First-principles data

Ti4Co3IrP4 (space group P-43m); TASK; 50th-percentile optical transition energy: 3.996 eV
rhombohedral AlLaO₃; PBEsol; 50th-percentile optical transition energy: 8.832 eV
AlInCu₂Se₄ (space group C2); r²SCAN; 50th-percentile optical transition energy: 4.694 eV; energy relative to the I4̄2m ordering: -1.044 meV per atom
Ag4C4N4Te3S (space group Pm), +4.5% biaxial strain in the (001) plane; PBEsol; 50th-percentile optical transition energy: 5.047 eV; E_strain: 8.145 meV per atom; mean in-plane normal stress in the tension-positive convention: 1.153 GPa
Mg2HgO3 (space group P2/m), on the lattice of Mg2CdO3; r²SCAN; 50th-percentile optical transition energy: 6.434 eV
double perovskite WMgCa₂O₆; HSE06; 50th-percentile optical transition energy: 9.828 eV
ScLiK₂Br₆ (space group P4/mcc); M06; 50th-percentile optical transition energy: 10.19 eV
Sn₂CaSrO₆ (space group P4/mmm); SCAN; 50th-percentile optical transition energy: 9.262 eV
AgGaO2 (space group Pna21), +1% biaxial strain in the (100) plane, other dimensions held; PBEsol; 50th-percentile optical transition energy: 3.816 eV; E_strain: 2.059 meV per atom; mean in-plane normal stress in the tension-positive convention: 2.757 GPa
CsRbLa2O4 (space group P-6m2), -3% uniaxial strain along [1-100]; r²SCAN; 50th-percentile optical transition energy: 9.057 eV; E_strain: 7.617 meV per atom; stress along the uniaxial loading direction (positive for tension): -3.836 GPa
BiYO₂Te (space group P2₁/m); PBEsol; 50th-percentile optical transition energy: 3.994 eV; directional harmonic mean hole mass ⟨1/mh*⟩⁻¹: 0.376 m_e
chalcopyrite InCuS₂ (space group I4̄2d), +3% [100] uniaxial strain; r²SCAN; 50th-percentile optical transition energy: 4.210 eV
CS₂ (space group Cmce), 0.5 GPa; HSE06+BSE; 50th-percentile optical transition energy: 7.018 eV
YCa₂SbO₆ (space group Fm3̄m); PBEsol; 50th-percentile optical transition energy: 8.091 eV
AlScGa₄Y₂N₈ (space group Amm2); r²SCAN; 50th-percentile optical transition energy: 6.448 eV
Ca₂CdPBi (space group Cmc2₁); PBEsol; 50th-percentile optical transition energy: 2.899 eV
Li3N (space group Pm-3m); B1WC; 50th-percentile optical transition energy: 4.406 eV
CaSnC2O6 (space group R-3); SCAN; 50th-percentile optical transition energy: 7.811 eV
Y2S3 (space group Fddd), on the lattice of Sc2S3; PBEsol; 50th-percentile optical transition energy: 4.514 eV
Cd5S4Se (space group I4/m); TM; 50th-percentile optical transition energy: 4.529 eV
ZrBaO₃ (space group I4/mcm); r²SCAN; 50th-percentile optical transition energy: 8.876 eV
AgH4WNSe4 (space group I-4); mBJ; 50th-percentile optical transition energy: 4.209 eV
NaF₅ (space group I4₁/amd), 10 GPa; G0W0+BSE; 50th-percentile optical transition energy: 1.834 eV
Mo₄ZrHfO₁₆ (space group C2), +1% (001) biaxial strain; PBEsol; 50th-percentile optical transition energy: 6.368 eV; E_strain: 1.279 meV per atom; mean in-plane normal stress in the tension-positive convention: 1.886 GPa